Calculated properties

Crystal, Space group, System, Functional, Remark, Result, measured
Ru3Ni, P4/mmm, -, DFT-LDA, -, "D(E) averaged from about 0.2 eV below to about 0.2 eV above E_F 1.304 states/eV per atom; mean Fermi speed 3.937 10⁵ m/s; arithmetic mean of the Voigt and Reuss shear moduli 173.3 GPa; Young's modulus (Voigt–Reuss–Hill average) 442.2 GPa; Voigt-Reuss-Hill Poisson ratio ν_VRH 0.276; speed of sound (longitudinal, polycrystalline) 6.805 km s⁻¹", -
triclinic XeN2O4F2, "P-1, No. 2", -, r2SCAN+D3(BJ), -, average volume per atom 15.8 Å^3/atom, -
thortveitite-type magnesium pyroarsenate, -, -, DFT-LDA, -, m_e* 0.40 m0, -
tetragonal GdZn2Ge2, "I4/mmm, No. 139", -, PET-OMat-S (machine-learned potential), -, minimum optical phonon frequency ω_min at the Γ point (imaginary modes negative) 55.85 cm^-1, -
orthorhombic LiAg2Cl3, "Fmmm, No. 69", -, DFT-LDA, -, average volume per atom 18.5 Å^3/atom, -
trigonal ordered Al0.5Ga0.5N, "P3m1, No. 156", ordered P3m1 structure with 38% unlike-atom pairs, DFT (PBEsol), -, formation enthalpy -1.07 eV per atom, -
tetragonal Ti3Co5Al2, "P4/mmm, No. 123", -, PET-OMat-S (machine-learned potential), without LO-TO splitting, highest optical phonon frequency at Γ 377 cm^-1, -
HfSnPt2S8, P2/m, -, r2SCAN+rVV10, -, average volume per atom 20.8 Å^3/atom, -
tetragonal Y2Pd3ZnSi4, "P-4m2, No. 115", biaxially strained by +2% in the (001) plane, HSE06 hybrid DFT, -, average volume per atom 17.3 Å^3/atom, -
SrMnTeO6, P312, -, LDA+U, -, hole conductivity effective mass (directional harmonic mean) 2.872 m0; maximum local spin moment 2.949 μB, -
trigonal W2Mo2Se3Te5, "P3m1, No. 156", -, rSCAN, -, hole conductivity effective mass (directional harmonic mean) 1.786 m0, -
tetragonal Zr2Si (dizirconium silicide), "I4/mcm, No. 140", uniaxial strain ∥ [110]: -2.4%, HSE06 hybrid DFT, -, calculated band gap 0.00 eV, "unstrained Zr2Si (tetragonal, I4/mcm): band gap = 0 eV (metallic, no gap)"